Computed values

1. amorphous InGaZnO4, In atom (with a share of the trapped electrons; neighbours O at 2.13, 2.16 and 2.18 Å; nearest metal In at 2.80 Å; 3.43 Å from the defect) at interstitial H (charge -1; as a hydroxyl; nearest metals Zn at 2.2 Å, Ga at 2.4 Å, Ga at 2.6 Å, In at 2.7 Å and Ga at 3.1 Å): DFT-r2SCAN (remark: not checked against measurements; a learned potential made the glass; the structure isn't a minimum in HSE06; metals trap two of the electrons, and in HSE06 such forms are almost never as stable as charge +1; includes a lasting rearrangement of the glass; without the cell's charged background, about 0.2 eV higher per unit of positive charge; with the core hole its sign may differ) initial-state In 1s core-level shift (CLS) from the mean In binding energy in the defect-free film 0.60 eV, initial-state contribution to the In 1s binding energy shift, referenced to the same atom with no defect present 0.34 eV
2. indium zinc oxide (amorphous, 5 In per 1 Zn), In atom (bonded to 6 O; 3.72 Å from the defect) at interstitial H (charge -1; as H on metal; nearest metals In at 1.9 Å, In at 1.9 Å, Zn at 2.8 Å, Zn at 2.9 Å and In at 3.1 Å): DFT-r2SCAN (remark: not checked against measurements; a learned potential made the glass; usually not the lowest form at this charge; includes a lasting rearrangement of the glass; without the cell's charged background, about 0.2 eV higher per unit of positive charge; with the core hole its sign may differ) initial-state In 1s core-level shift (CLS) from the mean In binding energy in the defect-free film 0.08 eV, initial-state contribution to the In 1s binding energy shift, referenced to the same atom with no defect present 0.18 eV
3. indium gallium oxide (amorphous, 1 In per 2 Ga), In atom (bonded to 6 O; 2.96 Å from the defect) at interstitial H (charge -1; as H on metal; nearest metals Ga at 1.5 Å, In at 3.0 Å, In at 3.0 Å, Ga at 3.1 Å and Ga at 3.2 Å): DFT-r2SCAN (remark: not checked against measurements; a learned potential made the glass; usually not the lowest form at this charge; without the cell's charged background, about 0.2 eV higher per unit of positive charge; with the core hole its sign may differ) initial-state In 1s core-level shift (CLS) from the mean In binding energy in the defect-free film -0.09 eV, initial-state contribution to the In 1s binding energy shift, referenced to the same atom with no defect present -0.03 eV
4. amorphous In-Ga-Zn oxide (In:Ga:Zn = 1:2:1), In atom (bonded to 6 O; 3.66 Å from the defect) at an O vacancy (charge 0; the missing O was bonded to 1 Ga and 3 Zn; nearest metals Zn at 1.5 Å, Zn at 1.6 Å, Zn at 1.6 Å, Ga at 2.7 Å and In at 3.5 Å): DFT-r2SCAN (remark: not checked against measurements; a learned potential made the glass; with the core hole its sign may differ) initial-state In 1s core-level shift (CLS) from the mean In binding energy in the defect-free film -0.20 eV, initial-state contribution to the In 1s binding energy shift, referenced to the same atom with no defect present -0.07 eV
5. amorphous In-Ga-Zn oxide (In:Ga:Zn = 5:1:3), In atom (with a share of the trapped electrons; neighbours O at 2.12, 2.21, 2.22, 2.23 and 2.23 Å; nearest metal Zn at 2.91 Å; 2.06 Å from the defect) at an O vacancy (charge 0; the missing O was bonded to 2 In and 1 Zn; nearest metals In at 1.4 Å, In at 2.1 Å, Zn at 2.2 Å, In at 3.2 Å and Zn at 3.3 Å): DFT-r2SCAN (remark: not checked against measurements; a learned potential made the glass; with the core hole its sign may differ) initial-state In 1s core-level shift (CLS) from the mean In binding energy in the defect-free film 0.21 eV, initial-state contribution to the In 1s binding energy shift, referenced to the same atom with no defect present 0.46 eV
6. amorphous In-Ga-Zn oxide (In:Ga:Zn = 4:1:1), In atom (bonded to 5 O; 3.57 Å from the defect) at interstitial H (charge -1; as H on metal; nearest metals In at 1.8 Å, In at 2.0 Å, In at 2.4 Å, In at 3.2 Å and In at 3.6 Å): DFT-r2SCAN (remark: not checked against measurements; a learned potential made the glass; the structure isn't a minimum in HSE06; usually not the lowest form at this charge; includes a lasting rearrangement of the glass; without the cell's charged background, about 0.2 eV higher per unit of positive charge; with the core hole its sign may differ) initial-state In 1s core-level shift (CLS) from the mean In binding energy in the defect-free film -0.18 eV, initial-state contribution to the In 1s binding energy shift, referenced to the same atom with no defect present -0.04 eV
7. amorphous indium gallium zinc oxide with an atomic ratio of In:Ga:Zn = 3:1:2, In atom (neighbours O at 2.06, 2.09, 2.17 and 2.20 Å; H at 1.94 and 1.97 Å; nearest metal Zn at 3.02 Å; 1.92 Å from the defect) at an O vacancy holding two H (charge 0; as two H on metals; the missing O was bonded to 4 In; nearest metals In at 1.9 Å, In at 2.2 Å, In at 2.4 Å, In at 2.4 Å and Ga at 3.4 Å): DFT-r2SCAN (remark: not checked against measurements; a learned potential made the glass; with the core hole its sign may differ) initial-state In 1s core-level shift (CLS) from the mean In binding energy in the defect-free film 0.11 eV, initial-state contribution to the In 1s binding energy shift, referenced to the same atom with no defect present 0.31 eV
8. indium gallium oxide (amorphous, 1 In per 1 Ga), In atom (bonded to 6 O; 2.73 Å from the defect) at interstitial H (charge -1; as a hydroxyl; nearest metals Ga at 2.6 Å, In at 2.6 Å, In at 2.6 Å, In at 2.7 Å and In at 3.2 Å): DFT-r2SCAN (remark: not checked against measurements; a learned potential made the glass; it may ionize in a larger cell; metals trap two of the electrons, and in HSE06 such forms are almost never as stable as charge +1; without the cell's charged background, about 0.2 eV higher per unit of positive charge; with the core hole its sign may differ) initial-state In 1s core-level shift (CLS) from the mean In binding energy in the defect-free film -0.40 eV, initial-state contribution to the In 1s binding energy shift, referenced to the same atom with no defect present -0.41 eV
9. indium zinc oxide (amorphous, 2 In per 1 Zn), In atom (bonded to 6 O; 2.59 Å from the defect) at interstitial H (charge +1; as a hydroxyl; nearest metals In at 2.6 Å, In at 2.6 Å, Zn at 2.7 Å, Zn at 2.8 Å and Zn at 3.0 Å): DFT-r2SCAN (remark: not checked against measurements; a learned potential made the glass; includes a lasting rearrangement of the glass; without the cell's charged background, about 0.2 eV higher per unit of positive charge; with the core hole its sign may differ) initial-state In 1s core-level shift (CLS) from the mean In binding energy in the defect-free film -0.41 eV, initial-state contribution to the In 1s binding energy shift, referenced to the same atom with no defect present -0.09 eV
10. indium zinc oxide (amorphous, 1 In per 3 Zn), In atom (bonded to 6 O; 3.99 Å from the defect) at an O vacancy holding one H (charge +1; as H on metal; the missing O was bonded to 1 In and 3 Zn; nearest metals Zn at 2.0 Å, Zn at 2.0 Å, In at 2.4 Å, Zn at 2.4 Å and Zn at 3.2 Å): DFT-r2SCAN (remark: not checked against measurements; a learned potential made the glass; without the cell's charged background, about 0.2 eV higher per unit of positive charge; with the core hole its sign may differ) initial-state In 1s core-level shift (CLS) from the mean In binding energy in the defect-free film -0.16 eV, initial-state contribution to the In 1s binding energy shift, referenced to the same atom with no defect present -0.02 eV
11. amorphous indium gallium zinc oxide with an atomic ratio of In:Ga:Zn = 2:1:2, In atom (with a share of the trapped electrons; neighbours O at 2.08, 2.12, 2.25 and 2.31 Å; nearest metal In at 2.93 Å; 2.76 Å from the defect) at interstitial H (charge -1; as a hydroxyl; nearest metals Zn at 2.4 Å, Ga at 2.5 Å, Ga at 2.6 Å, In at 2.8 Å and Ga at 2.8 Å): DFT-r2SCAN (remark: not checked against measurements; a learned potential made the glass; the structure isn't a minimum in HSE06; it may ionize in a larger cell; metals trap two of the electrons, and in HSE06 such forms are almost never as stable as charge +1; includes a lasting rearrangement of the glass; without the cell's charged background, about 0.2 eV higher per unit of positive charge; with the core hole its sign may differ) initial-state In 1s core-level shift (CLS) from the mean In binding energy in the defect-free film 0.17 eV, initial-state contribution to the In 1s binding energy shift, referenced to the same atom with no defect present 0.20 eV
12. amorphous indium gallium zinc oxide with an atomic ratio of In:Ga:Zn = 4:2:3, In atom (bonded to 5 O; 3.78 Å from the defect) at an O vacancy holding one H (charge -1; as H on metal; the missing O was bonded to 1 In, 1 Ga and 2 Zn; nearest metals In at 1.4 Å, In at 2.1 Å, In at 2.1 Å, Zn at 3.0 Å and Ga at 3.4 Å): DFT-r2SCAN (remark: not checked against measurements; a learned potential made the glass; metals trap two of the electrons, and in HSE06 such forms are almost never as stable as charge +1; without the cell's charged background, about 0.2 eV higher per unit of positive charge; with the core hole its sign may differ) initial-state In 1s core-level shift (CLS) from the mean In binding energy in the defect-free film 0.01 eV, initial-state contribution to the In 1s binding energy shift, referenced to the same atom with no defect present -0.08 eV
13. amorphous In-Ga-Zn oxide (In:Ga:Zn = 2:1:1), In atom (bonded to 5 O; to 6 O without the defect; 2.60 Å from the defect) at an O vacancy (charge +2; the missing O was bonded to 2 In, 1 Ga and 1 Zn; nearest metals Zn at 2.2 Å, Ga at 2.4 Å, In at 2.4 Å, In at 2.6 Å and Zn at 3.5 Å): DFT-r2SCAN (remark: not checked against measurements; a learned potential made the glass; without the cell's charged background, about 0.2 eV higher per unit of positive charge; with the core hole its sign may differ) initial-state In 1s core-level shift (CLS) from the mean In binding energy in the defect-free film 0.17 eV, initial-state contribution to the In 1s binding energy shift, referenced to the same atom with no defect present 0.37 eV
14. amorphous In2O3, In atom (bonded to 5 O; 3.65 Å from the defect) at an O vacancy holding one H (charge +1; as H on metal; the missing O was bonded to 3 In; nearest metals In at 2.3 Å, In at 2.7 Å, In at 2.8 Å, In at 2.8 Å and In at 3.6 Å): DFT-r2SCAN (remark: not checked against measurements; a learned potential made the glass; without the cell's charged background, about 0.2 eV higher per unit of positive charge; with the core hole its sign may differ) initial-state In 1s core-level shift (CLS) from the mean In binding energy in the defect-free film 0.33 eV, initial-state contribution to the In 1s binding energy shift, referenced to the same atom with no defect present 0.02 eV
15. amorphous indium gallium zinc oxide with an atomic ratio of In:Ga:Zn = 3:2:1, In atom (bonded to 5 O; 3.95 Å from the defect) at interstitial H (charge -1; as a hydroxyl; nearest metals Zn at 2.6 Å, Ga at 2.6 Å, In at 2.8 Å, Ga at 2.9 Å and Zn at 3.3 Å): DFT-r2SCAN (remark: not checked against measurements; a learned potential made the glass; metals trap two of the electrons, and in HSE06 such forms are almost never as stable as charge +1; includes a lasting rearrangement of the glass; without the cell's charged background, about 0.2 eV higher per unit of positive charge; with the core hole its sign may differ) initial-state In 1s core-level shift (CLS) from the mean In binding energy in the defect-free film -0.03 eV, initial-state contribution to the In 1s binding energy shift, referenced to the same atom with no defect present 0.22 eV
16. amorphous indium gallium zinc oxide with an atomic ratio of In:Ga:Zn = 10:1:1, In atom (bonded to 5 O; 3.93 Å from the defect) at an O vacancy (charge +2; the missing O was bonded to 3 In and 1 Zn; nearest metals Zn at 2.3 Å, In at 2.3 Å, In at 2.4 Å, In at 2.7 Å and Zn at 3.1 Å): DFT-r2SCAN (remark: not checked against measurements; a learned potential made the glass; without the cell's charged background, about 0.2 eV higher per unit of positive charge; with the core hole its sign may differ) initial-state In 1s core-level shift (CLS) from the mean In binding energy in the defect-free film 0.27 eV, initial-state contribution to the In 1s binding energy shift, referenced to the same atom with no defect present 0.11 eV
17. indium gallium oxide (amorphous, 3 In per 1 Ga), In atom (bonded to 5 O; 3.93 Å from the defect) at an O vacancy holding two H (charge +2; as one H on metal and a hydroxyl; the missing O was bonded to 3 In; nearest metals In at 1.8 Å, In at 2.2 Å, In at 2.3 Å, In at 3.7 Å and In at 3.7 Å): DFT-r2SCAN (remark: not checked against measurements; a learned potential made the glass; without the cell's charged background, about 0.2 eV higher per unit of positive charge; with the core hole its sign may differ) initial-state In 1s core-level shift (CLS) from the mean In binding energy in the defect-free film 0.13 eV, initial-state contribution to the In 1s binding energy shift, referenced to the same atom with no defect present 0.10 eV
18. indium gallium oxide (amorphous, 1 In per 5 Ga), In atom (bonded to 6 O; 3.99 Å from the defect) at an O vacancy (charge 0; the missing O was bonded to 2 In and 2 Ga; nearest metals In at 2.0 Å, In at 2.0 Å, Ga at 2.1 Å, Ga at 2.5 Å and Ga at 3.1 Å): DFT-r2SCAN (remark: not checked against measurements; a learned potential made the glass; with the core hole its sign may differ) initial-state In 1s core-level shift (CLS) from the mean In binding energy in the defect-free film -0.34 eV, initial-state contribution to the In 1s binding energy shift, referenced to the same atom with no defect present -0.02 eV
19. amorphous indium gallium zinc oxide with an atomic ratio of In:Ga:Zn = 3:1:1, In atom (neighbours O at 2.13, 2.16, 2.20, 2.26 and 2.57 Å; H at 1.79 Å; nearest metal Ga at 3.01 Å; 1.79 Å from the defect) at interstitial H (charge -1; as H on metal; nearest metals In at 1.8 Å, Ga at 1.8 Å, In at 3.1 Å, Ga at 3.1 Å and In at 3.4 Å): DFT-r2SCAN (remark: not checked against measurements; a learned potential made the glass; usually not the lowest form at this charge; without the cell's charged background, about 0.2 eV higher per unit of positive charge; with the core hole its sign may differ) initial-state In 1s core-level shift (CLS) from the mean In binding energy in the defect-free film -0.04 eV, initial-state contribution to the In 1s binding energy shift, referenced to the same atom with no defect present -0.39 eV